CrN in I4/mmm, +0.75% shear strain between [110] and [001] by PBEsol (remark: doubtful) → average DOS within approximately ±0.4 eV of the Fermi level 0.631 states/eV per atom
ordered Sn0.5Ge0.5O in P21/m by LDA (remark: doubtful) → conduction-band effective mass 0.53 m_e
AlB3N4 in P-6m2 by rev-vdW-DF2 → volume 10.1 Å³/atom
ordered W0.75Mo0.25S2 in Imm2, uniaxial strain ε = +2% along [100] by MACE-MPA-0+D3(BJ) (machine-learned potential) → E(ε) − E(0) 5.455 meV per atom, uniaxial stress (tension positive) 4.756 GPa